Calculated properties

compound & symmetry & system & theory & γ$_{surf}$ [J m⁻²] \\
\hline
Gd$_{5}$Pd$_{2}$Sb (102) & I4/mcm, no. 140 & - & DFT-r2SCAN & 0.94 \\
CuAu31S16 & R-3m & (0001) surface & DFT-r2SCAN & 0.56 \\
CrLi$_{4}$O$_{6}$Pd (001) & C2, no. 5 & - & r²SCAN+rVV10 & 1.19 \\
perovskite cerium(III) vanadium(III) oxide (100) & Pnma, no. 62 & - & DFT-r2SCAN & 1.39 \\